Calculated properties

| formula | system | method | remark | result |
|---|---|---|---|---|
| inward diffusion of N at the Mo(111) surface | the most weakly bound atom of an adsorbed layer of 5.8 N atoms/nm² (3 per cell), with the others left on the surface, from its most stable site on the surface to that up to 2.15 Å deep | RPBE + harmonic transition-state theory on rescaled rev-vdW-DF2 geometries and vibrations | not checked against measurements | rate constant at 200 °C expressed as log₁₀(k/s⁻¹) -14.8; rate constant at 300 °C expressed as log₁₀(k/s⁻¹) -10.0; rate constant at 400 °C expressed as log₁₀(k/s⁻¹) -6.7 |
| SrTiO₃ (amorphous) | reaction Ti-O + NH3 → Ti-NH2 + H-O of one molecule with one Ti-O bond, at one 1.92 Å bond picked as typical, with the attacked Ti bonded to 5 O, and the leaving O to 3 Ti and 2 Sr at angles of 84°, 92°, 102° and 114° to the bond | transition-state theory on r²SCAN+rVV10 | not checked against measurements; a learned potential made the glass; other bonds change too; the search is unsure in glasses with a metal; includes the molecule's move from another atom, where it may react more easily; the attacked bond doesn't fully break; no tunnelling or back reaction | log10 of the rate constant in s⁻¹ from the pre-reaction complex at 400 °C 5.6; log10 of the rate constant in s⁻¹ from the pre-reaction complex at 900 °C 9.1 |
| inward diffusion of N at the stepped Ru(10-15) surface | the most weakly bound atom of an adsorbed layer of 4.9 N atoms/nm² (5 per cell), with the others left on the surface, from its most stable site on the surface to that up to 2.15 Å deep | r²SCAN+rVV10 + harmonic transition-state theory on rescaled rev-vdW-DF2 geometries and vibrations | not checked against measurements; a lower route may have been missed | rate constant at 200 °C expressed as log₁₀(k/s⁻¹) -5.5; rate constant at 300 °C expressed as log₁₀(k/s⁻¹) -2.3; rate constant at 400 °C expressed as log₁₀(k/s⁻¹) 0.0 |
| inward diffusion of O at the Sc-terminated ScSi(010) surface | axes c < a < b, the most weakly bound atom of an adsorbed layer of 5.2 O atoms/nm² (3 per cell), with the others left on the surface, from its most stable site up to 2.15 Å deep to that 2.15 to 4.3 Å deep | rev-vdW-DF2 + harmonic transition-state theory | not checked against measurements; rough, as the saddle is mainly a motion of other atoms; the saddle leads to a state with a displaced host atom | rate constant at 200 °C expressed as log₁₀(k/s⁻¹) 4.2; rate constant at 300 °C expressed as log₁₀(k/s⁻¹) 5.8; rate constant at 400 °C expressed as log₁₀(k/s⁻¹) 6.9 |
| outward S diffusion at the (100) facet of ferromagnetic Ni | 1.8 S atoms/nm², from its most stable site 2.15 to 4.3 Å deep to that on the surface | BEEF-vdW + harmonic transition-state theory on rescaled rev-vdW-DF2 geometries and vibrations | not checked against measurements; a host atom moved far off its site; rough, as the saddle is mainly a motion of other atoms; the saddle leads to a state with a displaced host atom; almost no barrier, so only a formal rate | rate constant at 200 °C expressed as log₁₀(k/s⁻¹) 12.9; rate constant at 300 °C expressed as log₁₀(k/s⁻¹) 12.9; rate constant at 400 °C expressed as log₁₀(k/s⁻¹) 12.9 |
| F migration toward the surface in the Si/Ti-terminated C54-TiSi₂(131) slab | axes a < b < c, the most weakly bound atom of an adsorbed layer of 9.5 F atoms/nm² (7 per cell), with the others left on the surface, from its most stable site up to 2.15 Å deep to that on the surface | rev-vdW-DF2 + harmonic transition-state theory | not checked against measurements; metastable, as a structure with a displaced host atom lies over 1 eV lower; rough, as the saddle is mainly a motion of other atoms; the saddle leads to a state with another adatom moved | rate constant at 200 °C expressed as log₁₀(k/s⁻¹) 12.0; rate constant at 300 °C expressed as log₁₀(k/s⁻¹) 12.1; rate constant at 400 °C expressed as log₁₀(k/s⁻¹) 12.3 |
| F diffusion away from the bulk at the Si-terminated ZrSi₂(021) surface | axes c < a < b, the most weakly bound atom of an adsorbed layer of 9.8 F atoms/nm² (6 per cell), with the others left on the surface, from its most stable site 2.58 to 5.16 Å deep to that up to 2.58 Å deep | r²SCAN+rVV10 + harmonic transition-state theory on rescaled rev-vdW-DF2 geometries and vibrations | not checked against measurements; a lower minimum on the inner side makes the barrier from there higher; the saddle leads to a state with another adatom moved | rate constant at 200 °C expressed as log₁₀(k/s⁻¹) 5.2; rate constant at 300 °C expressed as log₁₀(k/s⁻¹) 6.5; rate constant at 400 °C expressed as log₁₀(k/s⁻¹) 7.5 |
| GeSe (amorphous) | reaction Ge-Ge + H2S → Ge-SH + H-Ge of one molecule with one Ge-Ge bond, at one 2.5 Å bond picked for a low product and as typical, with the attacked Ge bonded to 3 Se and 1 Ge, and the leaving Ge to 4 Ge at angles of 82°, 107° and 112° to the bond | transition-state theory on r²SCAN+rVV10 | not checked against measurements; a learned potential made the glass; may be several orders of magnitude too high; no tunnelling or back reaction | log10 of the rate constant in s⁻¹ from the pre-reaction complex at 25 °C 0.7; log10 per-bond rate (s⁻¹, equilibrated with 1 bar of gas, 25 °C) -24.9 |
| organosilicate glass (SiCOH) with one methyl group to three Si (modelled as Si30C10O55H30) | reaction Si-CH3 + CH3OH → Si-OCH3 + CH4 of one molecule with one Si-CH3 bond, at one 1.84 Å bond picked for a low transition state, with the attacked Si bonded to 3 O and 1 C, and the leaving C to 3 H and 1 Si at angles of 110°, 111° and 112° to the bond | transition-state theory on r²SCAN+rVV10 | not checked against measurements; the glass is a bond-switching model; may be several orders of magnitude too high; no tunnelling or back reaction | log10 of the rate constant in s⁻¹ from the pre-reaction complex at 25 °C -16.3; log10 per-bond rate (s⁻¹, equilibrated with 1 bar of gas, 25 °C) -16.4 |
| gas-phase reaction CH3CH2N(CH3)CH3 → HN(CH3)2 + C2H4 | - | transition-state theory on r²SCAN-D4//PBE0-D3(BJ) with Lindemann falloff | the same calculation in ωB97M-V missed its lab check on main-group rates | log10 of the rate coefficient in s⁻¹ at 300 °C with N₂ as bath gas at 100 Pa -10.7 |